DFT results

| crystal | symmetry | system | theory | remark | energy relative to the P21 order [meV/atom] |
|---|---|---|---|---|---|
| Pd2 S2 Se1 Te1 | P1 | P1-ordered, unlike-pair fraction 44% | Hartree-Fock | doubtful: it includes the strain energy of another functional's geometry | 2.306 |